(11-20) HfMgAs2 surface [#166], 7.6 Å thick layer by GGA-PBEsol => E_vac − E_CBM 4.3 eV
SrH2PbO2Br2 [Cm], (010) surface, 10.1 Å film by HSE => E_vac − E_CBM 1.9 eV
(11-20) CdCaPH surface [#186], 4.2 Å thick layer by GGA-PBEsol => E_vac − E_CBM 2.7 eV
(100) Mg2SSe surface [#59], 5.6 Å thick layer by LDA => E_vac − E_CBM 4.7 eV
TlLaI, scandium-for-lanthanum substitution in a sheet, 1 of 8 replaced by HSE (remark: doubtful) => E_vac − E_CBM 3.6 eV
(110) thortveitite-type Ca2As2O7 surface, 16.6 Å thick layer by r²SCAN (remark: doubtful: the cells may differ in a second way, such as a distortion that only some of them made, so their differences needn't come from the stated change) => E_vac − E_CBM 2.4 eV
(110) Au5KCs4 surface [#123], 5.9 Å thick layer by HSE => E_vac − E_CBM 1.9 eV
(010) Cu2TlKCl4 surface [#23], 11.0 Å thick layer by WC => E_vac − E_CBM 3.0 eV
(110) chalcopyrite InAgSe2 surface [#122], 4.3 Å thick layer by HSE => E_vac − E_CBM 3.7 eV
(100) Zn3CdO4 surface [#121], 4.7 Å thick layer by r²SCAN => E_vac − E_CBM 5.8 eV
(100) ZnNa2PH surface [#11], 12.0 Å thick layer by r²SCAN => E_vac − E_CBM 0.8 eV
InAl3N4 [R3m], (11-20) surface, 4.8 Å film by HSEsol+SOC => E_vac − E_CBM 3.7 eV
(11-20) Zn2SrP2 surface [#164], 6.1 Å thick layer by r²SCAN => E_vac − E_CBM 2.9 eV
Ni2PtF8, (001) film, about 8 Å thick (on the ordered crystal's own axes) by r²SCAN (remark: not the ground state) => E_vac − E_CBM 5.5 eV
(11-20) Al3GaAs3Sb surface [#156], 8.2 Å thick layer by HSE => E_vac − E_CBM 3.7 eV
(100) PdEuKO3 surface [#12], 6.3 Å thick layer by r²SCAN => E_vac − E_CBM 3.0 eV
Ca2CdI6 [P-31m], sheet, 4 layers by TASK (remark: doubtful: the result may owe much to the strain of another method's geometry) => E_vac − E_CBM 3.2 eV
(11-20) Zr2Se surface [#194], 3.5 Å thick layer by HSE (remark: doubtful) => E_vac − E_CBM 4.0 eV
(100) CaO2 surface [#33], 7.0 Å thick layer by r²SCAN => E_vac − E_CBM 1.3 eV
(11-20) CdK2Rb2P2 surface [#166], 8.7 Å thick layer by SG4 => E_vac − E_CBM 2.2 eV
(100) In3P2As surface [#5], 6.3 Å thick layer by r2SCAN+D3(BJ) => E_vac − E_CBM 4.4 eV
(110) cubic AlNaCs2F6 surface [#225], 9.1 Å thick layer by GGA-PBEsol => E_vac − E_CBM 1.8 eV
YScN2 [R-3m], (10-10) surface, 3.8 Å film by HSE => E_vac − E_CBM 1.6 eV
(10-10) ZrTl2F6 surface [#164], 21.0 Å thick layer by r²SCAN => E_vac − E_CBM 1.9 eV